Compound & Case & Method & Remark & Net s spin on the atom (in its PAW sphere) [electrons] & Net p spin on the atom (in its PAW sphere) [electrons] & Net d spin on the atom (in its PAW sphere) [electrons] \\
\hline
InGaZnO₄ quenched into the amorphous state at 3 K ps⁻¹ & Zn atom (neighbours O at 1.98, 1.99, 2.02 and 2.09 Å; H at 1.77 Å; nearest metal In at 2.97 Å; 1.77 Å from the defect) at interstitial H (charge 0; as H on metal; nearest metals Zn at 1.8 Å, Ga at 2.1 Å, Ga at 2.4 Å, Ga at 2.6 Å and Ga at 3.3 Å) & HSE06 on r2SCAN geometries & a learned potential made the glass; the structure isn't a minimum in HSE06; this form is never the stable one in HSE06 & -0.007 & 0.003 & 0.051 \\